With r2SCAN meta-GGA, we obtain for tetragonal Ca15CoS16 (No. 139) a Debye mean of the sound speeds of 4.40 km/s, a highest sound speed in any direction of 7.16 km/s, a lowest sound speed in any direction of 3.65 km/s, an acoustic impedance of a polycrystal of 18.0 MRayl and a least lattice thermal conductivity at 300 K by Cahill's model of 0.89 W/(m K).